[RPBE] S migration along the Ti-terminated Ir(111)/TiN(111) coincidence interface, matched at 16:13 surface cells, rotated by 13.9°, TiN strained by 0.8% and 0.8% (remark: the same calculation in r2SCAN missed its lab check; an idealized interface): vacancy-mediated migration barrier of substitutional S on Ir sites along [-101], as an S–vacancy pair = 3.08 eV, vacancy-mediated migration barrier of substitutional S on Ir sites along [1-21], as an S–vacancy pair = 3.08 eV, S interstitial(cy) migration barrier along [-101] = 2.22 eV, S interstitial(cy) migration barrier along [1-21] = 2.22 eV